Computed values

Calculations on copper (Cu) (space group No. 225) (under uniaxial strain perpendicular to (111), in-plane lattice parameters fixed) with DFT (r2SCAN) (remark: past the first instability in r2SCAN) yield a volume change (at 15% tensile strain) of 15.0 %. With DFT (r2SCAN), we obtain for scandium trialuminide (Al3Sc) (space group No. 221) (L1_2 structure, uniaxial tension along [210], all other stress components relaxed) a volume change (at 15% tensile strain) of 8.3 %, a volume change (at 17.5% tensile strain) of 9.4 %, a volume change (at 18.8% tensile strain) of 9.9 % and a volume change (at 20% tensile strain) of 9.7 %. With DFT (r2SCAN), we obtain for a periodically ordered alloy containing 1 Cd_Mo per 16 Mo lattice sites in molybdenum (Mo) (space group No. 229) (neutral Mo15Cd supercell, space group Pm-3m, uniaxial tension along [100], transverse stresses relaxed) a volume change (at 1% tensile strain) of 0.4 %, a volume change (at 2.5% tensile strain) of 1.0 %, a volume change (at 5% tensile strain) of 2.1 %, a volume change (at 7.5% tensile strain) of 3.0 %, a volume change (at 10% tensile strain) of 3.8 % and a volume change (at 11.2% tensile strain) of 4.0 %. Calculations on zirconium (Zr) (space group No. 194) (tensile axis ∥ [2-1-10], all other σij = 0) with DFT (r2SCAN) yield a volume change (at 1% tensile strain) of 0.4 %, a volume change (at 2.5% tensile strain) of 1.0 %, a volume change (at 3.8% tensile strain) of 1.4 %, a volume change (at 4.4% tensile strain) of 1.5 %, a volume change (at 5% tensile strain) of 1.5 % and a volume change (at 5.3% tensile strain) of 1.5 %. With DFT (r2SCAN), we obtain for lithium niobate (LiNbO3) (space group No. 161) (structure type LiNbO3, equal biaxial tensile strain parallel to (11-20), stress-free along the normal) (remark: past the first instability in r2SCAN) a volume change (at 8% biaxial strain) of 12.4 %, a volume change (at 10% biaxial strain) of 15.8 %, a volume change (at 12% biaxial strain) of 18.6 %, a volume change (at 13.3% biaxial strain) of 20.4 %, a volume change (at 14% biaxial strain) of 21.4 % and a volume change (at 15% biaxial strain) of 22.7 %. Calculations on MgAl2O4 (space group Fd-3m) (spinel structure, in tension along [111], other stresses relaxed) with DFT (r2SCAN) yield a volume change (at 1% tensile strain) of 0.6 %, a volume change (at 2.5% tensile strain) of 1.6 %, a volume change (at 5% tensile strain) of 3.2 %, a volume change (at 7.5% tensile strain) of 5.0 %, a volume change (at 10% tensile strain) of 6.9 % and a volume change (at 12.5% tensile strain) of 8.9 %. Calculations on pentatungsten trisilicide (W5Si3) (space group No. 140) (W5Si3-type, uniaxial tension along [110], other stress components relaxed) with DFT (r2SCAN) (remark: past the first instability in r2SCAN) yield a volume change (at 12.5% tensile strain) of 5.5 %, a volume change (at 15% tensile strain) of 6.6 %, a volume change (at 17.5% tensile strain) of 7.7 % and a volume change (at 20% tensile strain) of 9.0 %. Calculations on silicon carbide (SiC) (space group No. 216) (compression ∥ [111], all other σij = 0) with DFT (r2SCAN) yield a volume change (at 24% compressive strain) of -15.3 %, a volume change (at 26% compressive strain) of -16.0 % and a volume change (at 28% compressive strain) of -15.3 %. Calculations on platinum dialuminide (PtAl2) (space group No. 225) (cubic fluorite, shear plane (110), shear direction [1-10], all other σij = 0) with DFT (r2SCAN) (remark: past the first instability in r2SCAN) yield a volume change (at 35% shear strain) of -0.2 %, a volume change (at 38.5% shear strain) of 0.0 %, a volume change (at 42% shear strain) of 0.5 % and a volume change (at 42.9% shear strain) of 0.8 %.